First-principles data

HISS gives the PdAuIn4(101) surface [#123] (3.7 Å thick layer) (remark: doubtful: it includes the strain energy of another functional's geometry) a surface energy of 0.69 J/m2.
MACE-MPA-0 (machine-learned potential) predicts that Cu2HgGeS2Te2 [Fmm2] has a formation energy of -0.19 eV/atom.
r²SCAN predicts that neutral Al on the Ge site (site 1 of 2) in Al2Ge2O7 [#11] (calculated in a cell of 44 atoms) has a net spin moment of the cell of 1 μB and a largest spin moment on one atom of 0.426 μB.
HISS predicts that the AcSCl(110) surface [#216] (22.1 Å thick layer) has a calculated band gap of 4.54 eV.
r²SCAN gives the (0001) surface of NbMo6 [R-3m] (12.7 Å film) a surface energy of 3.40 J/m2.
r2SCAN+D3(BJ) predicts that the (010) surface of KNa2P [Pmmn] (16.0 Å film) has a calculated smallest direct gap of 0.789 eV.
r²SCAN predicts that neutral Ni on the Sn site in Sc5Ni2Sn [#69] (calculated in a cell of 32 atoms) has a density of states within about 0.4 eV of the Fermi level of 1.101 states/eV per atom.
GGA-PBEsol gives a Zn substitutional on In in a sheet of In2Po5 (1 out of 10) a work function of 4.73 eV.
GGA-PBEsol gives a thin (010)-oriented layer of indium monobismuthide (about 8 Å thick, orientation given in the ordered crystal's axes, with gallium in place of the outermost indium) a work function of 4.20 eV.
r²SCAN gives TiPt2Ga [Pmmn] a density of states within about 0.4 eV of the Fermi level of 0.529 states/eV per atom.
r²SCAN predicts that an In substitutional on Pb in LaPdPb [#157] (1 out of 9) has a substitution energy of -0.17 eV.
GGA-PBEsol predicts that PbCd3Se2S2 [#8] has a shear modulus (Hill average) of 12.10 GPa, a Young's modulus (Hill average) of 32.85 GPa, a highest zone-centre vibration of the computed cell of 299.5 cm⁻¹, an energy of mixing from PbCd3S4 and PbCd3Se4 in the Cm structure of -10.07 meV/atom, a Poisson's ratio (Hill average) of 0.357 and a longitudinal speed of sound in a polycrystal of 3.043 km/s.